Simulation summary

When Bi2Te3-type In₂Te₃ in R3̄m (uniaxial [112̄0] strain of +4.5%) is calculated with LDA (remark: doubtful: the result may owe much to the strain of another method's geometry), the average DOS within approximately ±0.2 eV of the Fermi level is 0.326 states/eV per atom. We ran vdW-DF3-opt1 on tetragonal BaCuInSi₂ in I4̄m2 and found that its average DOS within approximately ±0.2 eV of the Fermi level is 0.200 states/eV per atom. We ran HSE03 on tetragonal MgLaRhGe₂ in I4̄m2 and found that its average DOS within approximately ±0.2 eV of the Fermi level is 0.327 states/eV per atom. When hexagonal Sr₃ZnMg₃Si₂ in P6̄2m (in the unit cell of Sr₃ZnAl₃Si₂) is calculated with GGA-PBEsol, the average DOS within approximately ±0.2 eV of the Fermi level is 0.716 states/eV per atom. We ran MGGAC on rhombohedral InGa₂BSb₄ in R3m and found that its average DOS within approximately ±0.2 eV of the Fermi level is 0.036 states/eV per atom. We ran MVS on cubic FeNbF₆ in Fm3̄m (+1% isotropic strain within the (001) plane) and found that its average DOS within approximately ±0.2 eV of the Fermi level is 0.610 states/eV per atom, its near-EF spin polarization is -100 % and its largest single-site spin moment (m_max) is 3.796 μ_B. We ran r2SCAN+rVV10 on W5Cr in P4/mmm (on the lattice of V5Cr) and found that its average DOS within approximately ±0.2 eV of the Fermi level is 0.453 states/eV per atom. When trigonal Mo₄W₅ in P3̄m1 (sheared by +4.5% between the [11̄00] and [0001] axes) is calculated with GGA-PBEsol, the average DOS within approximately ±0.2 eV of the Fermi level is 0.526 states/eV per atom and the tangential stress is 7.140 GPa.